{"formula": "Al vacancy in the near-interface region of SiO2 on polar-face Al0.25Ga0.75N", "case": "interface 1 (SiO2 against metal-polar (0001) Al0.25Ga0.75N), 3.1 Å into Al0.25Ga0.75N, bonded to 4 N", "xc": "HSE", "remark": "one site in one model; the defect moves or rebonds away from this site; not converged with the cell's size; this method missed its lab check", "thermodynamic charge transition level ε(+3/0) referenced to the Al0.25Ga0.75N valence band maximum [eV]": 0.87, "thermodynamic transition level (+3/0), energy below the conduction band edge of Al0.25Ga0.75N [eV]": 2.84, "ε(+3/0) − E_VBM, a-SiO2 [eV]": 1.81, "CTL (+3/0) depth below the a-SiO2 CBM [eV]": 5.66}
{"formula": "an N vacancy near the interface of Si3N4 on the polar faces of Al0.25Ga0.75N", "case": "1.2 Å into the amorphous Si3N4 from interface 1, the metal face, (0001), of Al0.25Ga0.75N against Si3N4", "xc": "r²SCAN", "remark": "one site in one model; one charge is only metastable; the glass itself may hold the carrier; the same calculation in HSE06 missed its lab check", "thermodynamic charge transition level ε(+3/+2) referenced to the Al0.25Ga0.75N valence band maximum [eV]": 0.69, "thermodynamic charge transition level ε(+3/+1) referenced to the Al0.25Ga0.75N valence band maximum [eV]": 0.42, "thermodynamic charge transition level ε(+2/+1) referenced to the Al0.25Ga0.75N valence band maximum [eV]": 0.15}
{"formula": "interstitial O near the interface of Al2O3 on Al0.25Ga0.75N(0001)", "case": "0.5 Å into the Al0.25Ga0.75N from interface 1, the Ga face, (0001), of Al0.25Ga0.75N against Al2O3, bonded to 1 Al + 3 Ga at charge +2, bonded to 1 Al + 2 Ga at charge -2", "xc": "TASK", "remark": "one site in one model; a metastable level in HSE06; includes a wider rearrangement of the stack; the defect moves or rebonds away from this site; its depth differs with its charge; the same calculation in HSE06 missed its lab check", "thermodynamic charge transition level ε(-1/-2) referenced to the Al0.25Ga0.75N valence band maximum [eV]": 2.39}